Computed values

cyclo[CH(SiH2)CHCHCHCH] adsorbed on Ni/Si-terminated NiSi(010) (axes b < a < c); rev-vdW-DF2; shortest Si-Ni distance (adsorbate Si, surface Ni) 2.30 angstrom; shortest H-Ni distance (adsorbate H, surface Ni) 1.67 angstrom; shortest C-Si distance (adsorbate C, surface Si) 1.92 angstrom; shortest C-Ni distance (adsorbate C, surface Ni) 2.15 angstrom; largest Si-H bond length inside the adsorbate 1.61 angstrom; intra-adsorbate Si–C bond length 1.91 angstrom
SiCl3* on the Ni-terminated δ-Ni2Si(100) surface (axes b < a < c); rev-vdW-DF2; shortest Si-Ni distance (adsorbate Si, surface Ni) 2.19 angstrom; shortest Cl-Ni distance (adsorbate Cl, surface Ni) 2.31 angstrom; largest Cl-Si bond length inside the adsorbate 2.19 angstrom